Within r2SCAN+rVV10, AlMeCl2 adsorbed on Si(100)-(2×1), with one Cl on each dimer atom (coverage 0.85 per nm², reacted: split into AlCl3 (with Cl from the surface, unbound) and CH3 (on Si), 1 Al-C bond opened) (remark: not checked against measurements; counts from the monomer, though the vapour can be largely dimers; other products may be lower) is found to have a reactive chemisorption energy, gas-phase reference (negative = exothermic) of -1.06 eV.
Within RPBE-D3//r2SCAN+rVV10, MeCHO adsorbed on α-cristobalite SiO2(101) with 2.4 OSiMe3 and 2.4 OH per nm² (coverage 0.61 per nm², reacted: C3H7O (with CH3 from the surface, on Si)) (remark: not checked against measurements; one of several forms of this termination; other products may be lower) is found to have a reactive chemisorption energy, gas-phase reference (negative = exothermic) of -1.59 eV.